Simulation summary

Li3FeNbO5 (Cm), gap: HSE06, wavelength: 589, thickness: 500
functional: r2SCAN+U
calculated Kane energy at the minimum direct band gap: 0.00 eV

YTeI (Pmmn), gap: HSE06, wavelength: 589, thickness: 500
functional: r2SCAN
calculated Kane energy at the minimum direct band gap: 0.00 eV

CuNbO3 (C2/m), gap: HSE06, wavelength: 589, thickness: 500
functional: r2SCAN
calculated Kane energy at the minimum direct band gap: 0.04 eV

Ag5Hg2Cl9 (C2/m), gap: HSE06, wavelength: 589, thickness: 500
functional: r2SCAN
calculated Kane energy at the minimum direct band gap: 0.01 eV